[HSE06] trigonal Ga2BP3 (No. 156), (11-20) facet, slab thickness = 3.6 Å: surface energy per unit area = 0.49 J m⁻²
[optB88-vdW] vacancy-ordered double perovskite Cs2TeCl6 (No. 225), (111) facet, slab thickness = 12.0 Å (remark: doubtful: it includes the strain energy of another functional's geometry): surface energy per unit area = 0.18 J m⁻²
[LDA] orthorhombic Rh3MnSc2 (No. 65), (100) facet, slab thickness = 4.4 Å (remark: doubtful: it includes the strain energy of another functional's geometry): surface energy per unit area = 2.15 J m⁻²
[r2SCAN+D3(BJ)] YZrAs (I4/mmm), (100) surface, 4.0 Å film: surface energy per unit area = 1.66 J m⁻²
[PBEsol] tetragonal Al2FeSc (No. 123), (110) facet, slab thickness = 8.3 Å: surface energy per unit area = 1.74 J m⁻²
[r2SCAN] monoclinic Sn2Ga2In3 (No. 12), (100) facet, slab thickness = 10.2 Å (remark: doubtful: it includes the strain energy of another functional's geometry): surface energy per unit area = 0.40 J m⁻²
[PBEsol] trigonal Cu2Ag (No. 151), (11-20) facet, slab thickness = 8.4 Å: surface energy per unit area = 1.49 J m⁻²
[rMS-RPBEl] orthorhombic V2TiC (No. 63), (010) facet, slab thickness = 8.6 Å (remark: doubtful: it includes the strain energy of another functional's geometry): surface energy per unit area = 2.57 J m⁻²
[r2SCAN] hexagonal AlSr6Sb2 (No. 189), (10-10) facet, slab thickness = 14.9 Å (remark: doubtful: it includes the strain energy of another functional's geometry): surface energy per unit area = 0.39 J m⁻²
[r2SCAN] rhombohedral In4Ag2PdBa (No. 166), (10-10) facet, slab thickness = 4.0 Å: surface energy per unit area = 0.76 J m⁻²
[PET-OMat-S (machine-learned potential)] Li5ReN4 (Pmmn), (010) surface, 13.4 Å film: surface energy per unit area = 0.87 J m⁻²
[SevenNet-l3i5 (machine-learned potential)] cubic GaFeRuHf (No. 216), (110) facet, slab thickness = 4.3 Å: surface energy per unit area = 1.77 J m⁻²
[HSE06] orthorhombic ScY2N3 (No. 71), (010) facet, slab thickness = 7.1 Å: surface energy per unit area = 1.11 J m⁻²
[LDA] tetragonal W5V4 (No. 139), (110) facet, slab thickness = 13.0 Å (remark: doubtful: it includes the strain energy of another functional's geometry): surface energy per unit area = 3.37 J m⁻²
[HSE06] monoclinic Ag2Mn2AsS6 (No. 12), (110) facet, slab thickness = 5.1 Å (remark: not the ground state; doubtful: it includes the strain energy of another functional's geometry): surface energy per unit area = 0.23 J m⁻²
[HISS] SrAu6Ge (R-3m), (10-10) surface, 9.9 Å film (remark: doubtful: it includes the strain energy of another functional's geometry): surface energy per unit area = 0.54 J m⁻²
[r2SCAN+rVV10] La3GeS2 (Immm), (001) surface, 12.5 Å film: surface energy per unit area = 1.03 J m⁻²
[r2SCAN] rhombohedral Al2Co2Ti (No. 160), (11-20) facet, slab thickness = 5.5 Å (remark: doubtful: it includes the strain energy of another functional's geometry): surface energy per unit area = 1.64 J m⁻²
[PBEsol] Sc2AlSi2 (P4/mbm), (100) surface, 9.8 Å film: surface energy per unit area = 1.66 J m⁻²
[mBEEF] triclinic BiAu5S4 (No. 2), (100) facet, slab thickness = 12.1 Å (remark: doubtful: it includes the strain energy of another functional's geometry): surface energy per unit area = 0.16 J m⁻²
[r2SCAN] tetragonal Pd2TiSc (No. 123), (110) facet, slab thickness = 6.7 Å: surface energy per unit area = 1.34 J m⁻²
[PET-OMAD-S (machine-learned potential)] WMoGe4 (Cmmm), (010) surface, 4.1 Å film: surface energy per unit area = 1.64 J m⁻²
[SevenNet-l3i5 (machine-learned potential)] orthorhombic Ir5Mn (No. 65), (010) facet, slab thickness = 11.4 Å: surface energy per unit area = 2.37 J m⁻²
[AM05] monoclinic AgPd4O8 (No. 12), (110) facet, slab thickness = 10.4 Å (remark: doubtful: it includes the strain energy of another functional's geometry): surface energy per unit area = 0.96 J m⁻²